Simulation summary

DFT (r2SCAN) gives IrCu4Zn3 [Immm] a calculated band gap with spin-orbit coupling of 0.00 eV.
DFT (r2SCAN) predicts that Sc4SiTe3 [P2/c] has a calculated band gap with spin-orbit coupling of 0.00 eV.
DFT (r2SCAN) gives Sc2Pt2Sn [P4/mbm] a calculated band gap with spin-orbit coupling of 0.00 eV.
hybrid DFT (HSE06) predicts that Bi3TeS2 [P-3m1] has a calculated band gap with spin-orbit coupling of 0.11 eV.
DFT (r2SCAN) gives HfNbGa2 [Amm2] a calculated band gap with spin-orbit coupling of 0.00 eV.
DFT (r2SCAN) gives Pd6Sb2P [P-62m] a calculated band gap with spin-orbit coupling of 0.00 eV.
hybrid DFT (HSE06) predicts that CeZr7O16 [P1] has a calculated band gap with spin-orbit coupling of 3.74 eV.
hybrid DFT (HSE06) predicts that La2Pt2SbP [P3m1] has a calculated band gap with spin-orbit coupling of 0.00 eV.